Computed values

According to r2SCAN+rVV10, SiSe (C2) has an elastic stiffness constant C46 of 3.5 GPa.

According to DFT (r2SCAN), Cr2HoSi2 (I4/mmm) has an E_form of -0.57 eV/atom.

At the DFT (r2SCAN) level, CuTe (C2/m) shows an electric field gradient Vzz at Cu of 1.48 ×10²¹ V/m², a quadrupole asymmetry parameter for copper of 0.53, a modulus of the copper nuclear quadrupole coupling e²Qq/h of 7.89 MHz, a highest NQR transition frequency for Cu of 4.13 MHz, an electric field gradient Vzz at Te of 31.5 ×10²¹ V/m² and a quadrupole asymmetry parameter for tellurium of 0.40.

According to DFT (r2SCAN), Bi2Ni2Sr (I4/mmm) has an E_form of -0.29 eV/atom.